Simulation summary

We ran PBEsol+D3 on tetragonal BeZnSi2As4 [No. 121] and found that its average electron effective mass is 0.16 m0.
When rhombohedral CsAlS2 [No. 166] is calculated with AK13, the average electron effective mass is 0.48 m0.
When tetragonal CaInAlSe4 [No. 82] is calculated with PBEsol (remark: doubtful: it relaxed to a cell whose proportions differ from the given one's by over 8%), the average electron effective mass is 0.25 m0.
When trigonal NaLi2AcP2 [No. 164] is calculated with PBEsol, the average electron effective mass is 0.41 m0.
When BaAsO3 [Fm-3m] is calculated with r2SCAN, the average electron effective mass is 0.25 m0.
We ran r2SCAN on monoclinic K4CuAgSbBi [No. 8] (+1.5% uniaxial strain along [001], other dimensions held) and found that its average electron effective mass is 0.30 m0.
When LaBiO3 [P-3m1] is calculated with rSCAN, the average electron effective mass is 0.86 m0.
When monoclinic Si2C3 [No. 12] (-1% uniaxial strain along [100]) is calculated with PBEsol+D3(BJ), the average electron effective mass is 0.58 m0.
When KRb3Li4Te4 [I4mm] (-0.5% biaxial strain in the (001) plane) is calculated with WC, the average electron effective mass is 0.23 m0.
We ran r2SCAN on cubic Sr6SnSiNF [No. 216] (remark: doubtful: the gap is so narrow that the bands may be inverted) and found that its average electron effective mass is 0.06 m0.
When Zr4N2O5 [I4cm] is calculated with HSE06, the average electron effective mass is 0.78 m0.
When orthorhombic InGa4AlSb6 [No. 25] is calculated with r2SCAN, the average electron effective mass is 0.03 m0.